When PaMnGe (space group C2/m) is calculated with r²SCAN, the compression modulus is 125 GPa.